Simulation summary

compound; symmetry; case; functional; remark; volume [Å³ per atom]
Cu₅Al₃ intermetallic; P3m1; -; EAM (force field); -; 13.8
Mo₂P (molybdenum phosphide); I4/mcm; -; r²SCAN; -; 14.0
Fe3Al; Fm-3m; -1% biaxial strain in the (111) plane; LDA; doubtful; 10.4
SrMg₃PbN₄ (strontium magnesium lead nitride); Cm; -; MS-PBEl; -; 15.0